DFT results

HSE06-D3(BJ)//r²SCAN+rVV10 predicts that the reaction Al(acnac)2* + Hacnac(g) → Al(acnac)3* + H* (on O) (acnac = 4-iminopent-2-en-2-olate) at a top Al atom (originally bonded to 3 O) on bare amorphous Al2O3 (1.11 nm² cell) (remark: not checked against measurements; a state may be metastable; crowded by its periodic images; one patch of a glass that a learned potential made) has a reaction energy of the ligand's uptake of -1.09 eV.